Calculated properties

r²SCAN run on CaRhN (P4/mmm, #123) finished: rhodium 4d occupation number per atom = 8.0, band center ε_4d − EF of occupied Rh states = -2.51 eV, nitrogen 2p occupation number per atom = 4.3, band center ε_2p − EF of occupied N states = -4.36 eV
r2SCAN+rVV10 run on NaBa2AcSe4 (P2/m) finished: computed electronic band gap = 1.82 eV
r²SCAN run on hexagonal Ni2In (P6_3/mmc, #194) finished: density = 9.45 g/cm3
r2SCAN+U run on VO(SeO3) (P2_1/c, #14) finished: hydrostatic pressure coefficient of the energy gap = -84.4 meV/GPa, computed derivative of the band gap with respect to ln V = 4.01 eV, computed aV (lowest direct gap) = 3.95 eV, fractional change in magnetic moment per fractional change in volume = 0.16, bulk modulus of elasticity = 47.6 GPa